DFT results

When Rb2TeCl6 (#225) is calculated with DFT (LDA), the lattice parameter a is 9.887 Å, the D_calc is 3.514 g/cc, the mean nearest-neighbor separation is 2.738 Å and the average distance between each Cl atom and its closest neighbour is 2.521 Å. In the lab, it shows a = 10.25 Å (K2PtCl6 type (J1_1)) and a density of 3.144 g/cm³ (K2PtCl6 type, 298 K, under toluene, pycnometry).